Simulation summary

Compound, Space group, System, Method, Largest paramagnetic-state d-shell local moment at long times [Bohr magnetons], Largest instantaneous d-electron local moment [Bohr magnetons]
Ni12PdFe3, P4/mmm, +4.5% shear strain between [001] and [110], PBEsol+DMFT, 2.533, 2.754